formula & symmetry & case & method & remark & net magnetic moment of the simulation cell (spin only) [Bohr magnetons] & largest local spin magnetic moment μ$_{spin}$ [Bohr magnetons] \\
\hline
NiPt$_2$Si$_3$Ti$_3$ & Imm2 & neutral titanium on the platinum site, 36 atoms per supercell & PBEsol & - & 3.997 & 1.135 \\
La$_5$O$_9$Y & P31m & calcium substitutional on lanthanum (7-fold site), 1 out of 10 & PBEsol & - & 0.996 & 0.113 \\
Al$_3$Ga$_4$N$_7$ & R3m & carbon substitutional on nitrogen (site 7 of 7), doped with 14.3% carbon & PBEsol & doubtful & 0.201 & 0.081 \\
AlAsInSb & P3m1 & magnesium substitutional on indium (next to 1 As and 3 Sb), 1 out of 8 & PBEsol & doubtful: the moment doesn't fit the electron count, so bands are partly filled on this k-mesh & 0.545 & 0.061 \\
Mn$_4$N$_3$Zn & P6$_3$/mmc & oxygen substitutional on nitrogen (site 1 of 2), doped with 5.56% oxygen & HSE06 & - & 95.2 & 3.893 \\
AgBC4N4 & P-43m & F substituting for C, 1 in 12 & LDA & - & 1 & 1.392 \\
ordered HgS$_{0.75}$Se$_{0.25}$ & P3m1 & antimony substitutional on selenium (site 2 of 2), 1 out of 6 & r2SCAN+D3(BJ) & doubtful: the moment doesn't fit the electron count, so bands are partly filled on this k-mesh & 0.666 & 0.147 \\
Cs2NpBr6 & Fm-3m & Cl substituting for Br, 1 in 24 & r2SCAN & not the ground state & 12 & 3.316 \\
F$_4$OV$_2$ & P$\bar{1}$ & neutral oxygen vacancy, 28 atoms per supercell & r2SCAN & - & 18 & 2.290 \\
CdMnBr4 & R-3m & Fe substituting for Mn, 1 in 4 & BEEF-vdW & - & 19 & 4.482 \\
cobalt(III) chloride (CoCl$_3$) & C2/m & tin substitutional on cobalt, 1 out of 8 & r2SCAN & doubtful: the cells may be in different spin or electronic states, so their differences needn't come from the stated change & 27 & 2.910 \\
Ba$_2$BiO$_6$Ta & C2/m & ruthenium substitutional on tantalum, 1 out of 4 & vdW-DF-C09 & - & 3 & 1.855 \\